First-principles data

1. WSi2 (I4/mmm, no. 139), Ta interstitial migration: PBEsol on r2SCAN geometries (remark: not checked against measurements; may not be converged with the cell's size) transition-state solution energy of Ta, highest saddle, vs. elemental bulk Ta 9.85 eV